bare Cu(111) surface, one impact of a neutral 35 eV Ar atom, θ<sub>i</sub> = 0° from the normal, aim point 0.1 Å off the topmost Cu, impact parameter b = 0.10 Å (top Cu) and 1.36 Å (Cu, 2.1 Å deep), T<sub>slab</sub> = 0 K, at peak projectile force F<sub>max</sub> | PBEsol on r²SCAN geometries (remark: not checked against measurements; one trajectory, not a mean) | PE vs. resting slab + distant projectile 22.01 eV
cubic AlP, P-site F, each chemical potential set to the energy per atom of the pure element | r²SCAN with HSE06 band edges (remark: not checked against measurements) | formation energy with the Fermi level at midgap -1.01 eV | q minimizing the formation energy E<sub>f</sub>(q) at E<sub>F</sub> = E<sub>g</sub>/2 above the VBM 2 e
beta-Si3N4 (P63/m), Ge on Si's site next to a vacancy of N, on the N site with 3 Si neighbours at a mean 1.74 Å, net spin 1 μB at charge -2 and 0 μB at charge -3, in a metastable form at charge -2 | HISS (remark: it has rearranged away from the named sites; such values missed their lab check) | reorganization energy in charge state -2, from the optimized geometry of charge state -3 1.08 eV | HR factor, q = -2, starting at the q = -3 geometry 28 | effective vibrational quantum ħΩ at charge -2 along the generalized coordinate Q between charge states -2 and -3 33 meV | reorganization energy in charge state -3, from the optimized geometry of charge state -2 1.18 eV | HR factor, q = -3, starting at the q = -2 geometry 31 | effective vibrational quantum ħΩ at charge -3 along the generalized coordinate Q between charge states -2 and -3 34 meV
H<sub>2</sub>O* → OH* + H* on the Mo/Si-terminated (110) surface of tetragonal MoSi<sub>2</sub> | harmonic transition-state theory on optB88-vdW//rev-vdW-DF2 (remark: the same calculation in rev-vdW-DF2 missed its lab check on barriers) | log10 of the rate constant of the forward reaction in s⁻¹ at 200 °C 3.5 | log10 of the rate constant of the forward reaction in s⁻¹ at 300 °C 5.0 | log10 of the rate constant of the forward reaction in s⁻¹ at 400 °C 6.1 | log10(k<sub>rev</sub>/s⁻¹) at 300 °C, per site at unit coverages 1.1 | log10 of the reaction probability per gas-surface collision at 300 °C -4.3
gas-phase reaction Ni(dmp)2 → Ni(dmp) + dmp, dmp: 3-dimethylaminopropyl | PBE0-D3(BJ) | Ni-C bond distance to the departing ligand in the reactant complex 1.906 Å | Ni-N bond distance to the departing ligand in the reactant complex 2.108 Å | summed Wiberg-Mayer bond order to the departing ligand 0.89 | sum of Bader atomic charges over the leaving ligand in the reactant -0.27 e | electronic dissociation energy to frozen fragments 367 kJ/mol
Ga<sub>2</sub>O<sub>3</sub> in the amorphous state, O atom (neighbours Ga at 1.87 Å (which has 5 O), Ga at 1.88 Å (4 O), Ga at 1.94 Å (5 O); 2.79 Å from the defect) at an O vacancy holding one H (charge +1; as H on metal; the missing O was bonded to 3 Ga; nearest metals Ga at 1.8 Å, Ga at 2.0 Å, Ga at 2.3 Å, Ga at 3.1 Å and Ga at 3.2 Å) | HSE06 on r²SCAN geometries (remark: such values missed their lab check; a learned potential made the glass) | ¹⁷O quadrupole coupling constant (C_Q) 5.93 MHz | electric-field-gradient (EFG) asymmetry η 0.42
the aqueous conversion of [Ce(C2O4)(OH)(H2O)4] (distorted capped trigonal prismatic, doublet, ligand bound by 2 carboxyl O) to [Ce(C2O4)(OH)(H2O)3] (octahedral, doublet, ligand bound by 2 carboxyl O), balanced by liquid water; ligand, in any protonation state: oxalate | r²SCAN-D4/SMD//B3LYP-D4 with no outer waters (remark: not checked against measurements; a structure keeps a stray imaginary mode; Ce's f orbital was held fixed, which can move it by several kJ/mol) | standard Gibbs free energy change at 25 °C 11.9 kJ/mol
wurtzite GaN with 25% Be and 25% Hf on the cation sublattice, zero external stress, random alloy modelled by one Ga<sub>24</sub>Be<sub>12</sub>Hf<sub>12</sub>N<sub>48</sub> SQS | r²SCAN+rVV10 | volume per cation 22.44 Å^3 | ratio of lattice constants c/a 1.546 | average internal parameter u 0.3967
a-Al<sub>2</sub>O<sub>3</sub> with a surface OH coverage of 7.2 per nm², reaction OH* + ethanedithiol → C2H5S2* + H2O (ethanedithiol = 1,2-ethanedithiol), A = 1.11 nm² per cell | ωB97M-V//r²SCAN+rVV10 (remark: r2SCAN+rVV10 missed its lab check on barriers; one patch of a glass that a learned potential made; the slab has a lower form) | E<sub>a</sub> from the adsorbed state 0.58 eV | transition-state level, with the zero of energy at the separated reactants -0.40 eV
wurtzite GaN (#186), F-B pair (F<sub>N</sub>–B<sub>Ga</sub>), charge 0, C3v symmetry, local vibrational mode: the 4th highest of 5, 2-fold degenerate, in a phonon gap | DFT-r2SCAN (remark: its lab check passed, but had no case like this) | vibrational frequency in the harmonic approximation 462 cm-1 | ω<sub>harm</sub> (defect B: ¹¹B → ¹⁰B) 466 cm-1
ruthenium (0001) surface with an ordered (2×2) oxygen adlayer in hcp hollows at 1/4 monolayer coverage, reaction Ru(EtCp)2 → C14H17Ru* + H* (by C-H scission, with the H going to the surface's O; Ru(EtCp)2 = bis(ethylcyclopentadienyl)ruthenium), A = 1.01 nm² per cell | r²SCAN+rVV10 (remark: the saddle covers only part of the step) | Bader net atomic charge of the reacting Ru at the saddle point 0.15 e | Bader net atomic charge of the reacting O at the saddle point -1.00 e | Bader net atomic charge of the reacting C at the saddle point -0.25 e | Bader net atomic charge of the reacting H at the saddle point 0.24 e
monoclinic HfO<sub>2</sub>, Hf-site Ir, total spin moment of 1 μB in the -2 charge state and 0 μB in the -3 charge state | DFT-HSE06 (remark: one charge is never the lowest (negative U); the host also self-traps holes; such values missed their lab check) | emission bandwidth at 0 K for hole capture by a center of charge -3 0.46 eV